tetragonal Ge2O6Zr (space group P42/mnm, no. 136) was studied in HSE06, where its calculated minimum direct band gap equals 4.45 eV.

orthorhombic Hf2Zn3 (space group Cmcm, no. 63) was studied in r2SCAN, where its magnetic moment equals 0.00 Bohr magnetons per atom.